Simulation summary

When a 2D sheet of boron nitride is calculated with PBEsol, the ionization potential is 5.9 eV.

We ran SevenNet-l3i5 (machine-learned potential) on Ru₃OsB₈ in No. 38 and found that its cell volume per atom is 9 Å3/atom.

We ran PET-OMat-S (machine-learned potential) on Nb2TiVO8 in C2/m and found that its K0 is 187 GPa.

When ordered Ge₁.₅Si₁.₅N₄ in No. 146 (biaxially strained by +0.75% in the (0001) plane) is calculated with PBE, the calculated Eg is 2.6 eV.